When the (001) facet of wolframite-type MoMgO4 (outermost layer O, subsurface O and MgMo, from the bulk band edges) is calculated with r²SCAN, the electron affinity is 5.25 eV. When the (001) facet of Cd2GeSiP4 in I-4 (outermost layer half a layer of P, subsurface CdSi, from the bulk band edges) is calculated with r²SCAN, the electron affinity is 4.14 eV. We ran r²SCAN on the (211) facet of B3 BeS (outermost layer half a layer of BeS, subsurface BeS, from the bulk band edges) and found that its electron affinity is 2.80 eV. We ran HSE on the (001) facet of T-NbYO4 (outermost layer 2 O, subsurface YNb, from the bulk band edges) and found that its electron affinity is 3.01 eV. We ran r²SCAN on the (10-11) facet of PtZnSr3O6 in R-3c (outermost layer O, subsurface SrZn, from the bulk band edges) and found that its electron affinity is 1.07 eV. We ran r2SCAN+rVV10 on the (011) facet of Sb2S3 in P2_1/m (outermost layer 2 Sb, subsurface S, from the bulk band edges) and found that its electron affinity is 3.79 eV. We ran r²SCAN on the (10-1) facet of monoclinic ErO2H (outermost layer H, subsurface O, from the bulk band edges) (remark: 4f levels left out) and found that its electron affinity is 1.12 eV. We ran HSE on the (101) facet of GaSr2BaO4F in I4/mcm (outermost layer half a layer of O2F, subsurface Sr, from the bulk band edges) and found that its electron affinity is 0.53 eV. We ran HSE on the (001) surface of La2PtO2 in I4/mmm (ending in half a plane of Pt over La, from the bulk band edges) and found that its electron affinity is 3.53 eV. We ran HSE on the (101) surface of Al2SbP in I-42d (ending in half a plane of Al over Sb, from the bulk band edges) and found that its electron affinity is 3.71 eV. When the (100) facet of SrLiN in P4_2/mmc (outermost layer half a layer of Sr2N, subsurface Li2N, from the bulk band edges) is calculated with HSE, the electron affinity is 1.05 eV. When the (10-1) facet of Fe2O5Te in P2_1/c (outermost layer O, subsurface O and Fe, from the bulk band edges) is calculated with r2SCAN+U, the electron affinity is 4.36 eV. We ran HSE on the (11-20) facet of CaRb4Br6 in R-3c (outermost layer 2 Rb, subsurface 2 Br, from the bulk band edges) and found that its electron affinity is 1.01 eV. When the (10-2) facet of In6S7 in P2_1/m (outermost layer In, subsurface 2 S, from the bulk band edges) is calculated with HSE, the electron affinity is 4.42 eV. When the (100) facet of orthorhombic AlGdO3 (outermost layer 2 O, subsurface Gd, Al2O2, Gd, 2 O, 2 O, Gd and Al2O, from the bulk band edges) is calculated with r²SCAN, the electron affinity is 2.17 eV. We ran HSE on the (110) facet of Ga4SbAs3 in P-43m (outermost layer Ga2SbAs, subsurface Ga2As2, from the bulk band edges) and found that its electron affinity is 4.28 eV. We ran r2SCAN+rVV10 on the (20-1) facet of C8H4O4Sn in C2 (outermost layer H (out of HC), subsurface HO (out of HCO), C, C (out of HCO), C (out of HC) and C, from the bulk band edges) and found that its electron affinity is 3.62 eV. When the (001) facet of yavapaiite-type BaGeP2O8 in C2/m (outermost layer half a layer of Ba, subsurface O, from the bulk band edges) is calculated with r²SCAN, the electron affinity is -1.20 eV. We ran r²SCAN on the (310) facet of quadruple perovskite Mn4Cu3CaO12 (outermost layer O, subsurface 2 Mn (out of Cu2Mn2) and O, from the bulk band edges) and found that its electron affinity is 5.34 eV. When the (31-3) facet of HgMgS2 in Cm (outermost layer HgMgS2, subsurface HgMgS2, from the bulk band edges) is calculated with r²SCAN, the electron affinity is 4.61 eV. When the (0001) facet of RhSrTeO6 in P-31c (outermost layer half a layer of Sr, subsurface 3 O, from the bulk band edges) is calculated with HSE, the electron affinity is 2.76 eV. When the (110) surface of elpasolite Rb2NaYF6 in Fm-3m (ending in half a plane of F over Rb2NaYF2, from the bulk band edges) is calculated with r²SCAN, the electron affinity is 1.17 eV. When the (010) facet of BiLa3O3 in C2/m (outermost layer BiLa3O3, subsurface BiLa3O3, from the bulk band edges) is calculated with HSE, the electron affinity is 1.56 eV. When the (100) facet of Ta2Mg2O7 in P-1 (outermost layer Mg, subsurface O, from the bulk band edges) is calculated with r²SCAN, the electron affinity is 2.59 eV. We ran HSE on the (001) facet of FeNaF3 in Cmcm (outermost layer NaF, subsurface F, from the bulk band edges) and found that its electron affinity is 1.10 eV. When the (001) facet of Cu2Ca3O4Br2 in I4/mmm (outermost layer Br, subsurface Ca, from the bulk band edges) is calculated with r2SCAN+rVV10, the electron affinity is 5.52 eV. We ran r2SCAN+rVV10 on the (10-11) facet of CdI2-type MgI2 (outermost layer I, subsurface Mg, from the bulk band edges) and found that its electron affinity is 3.04 eV. We ran r2SCAN+rVV10 on the (0001) facet of BiMg3Sb in P3m1 (outermost layer half a layer of Mg, subsurface Bi, from the bulk band edges) and found that its electron affinity is 3.33 eV. When the (10-11) facet of Ni5Sr6O15 in R32 (outermost layer O, subsurface O and SrNi, from the bulk band edges) is calculated with HSE, the electron affinity is 3.15 eV. When the (20-1) facet of Al2Ag2SeS3 in C2 (outermost layer S, subsurface Al, from the bulk band edges) is calculated with r²SCAN, the electron affinity is 4.06 eV. When the (10-10) facet of hexagonal perovskite Ru2LaBa3O9 (outermost layer half a layer of Ba2La2, subsurface O, from the bulk band edges) is calculated with r²SCAN, the electron affinity is 1.63 eV. We ran r2SCAN+rVV10 on the (011) facet of C8H40N4O16P4 in P2_1/c (outermost layer H (out of 4 H), subsurface CH2 (out of CH3O2), H (out of HN), half a layer of H, H, C, N (out of HN), HO2 (out of CH3O2), 2 H, H, 3 H (out of 4 H) and CO, from the bulk band edges) and found that its electron affinity is -0.39 eV.